Simulation summary

compound; symmetry; system; theory; cell volume per atom [A^3/atom]
MgZr2Ga; P4/mmm; -; DFT (PBEsol); 19
BaRh2Sn; #166; -; r2SCAN+rVV10; 25
Ca2Pd3Al; #166; -; r2SCAN meta-GGA; 19
LaIrSiC; #129; -; r2SCAN meta-GGA; 17
ZnIn2GeN4; Pm; -; DFT (PBEsol); 13
Sc3In2YN6; #10; -; DFT-LDA; 12
Ta2Pd; #129; -; EAM (force field); 17
chalcopyrite zinc tin nitride; -; at p = 5 GPa; BLYP+U; 14